Calculations on monoclinic Li₃GeF₇ in Cm with HSE yield a theoretical bandgap energy of 8.01 eV.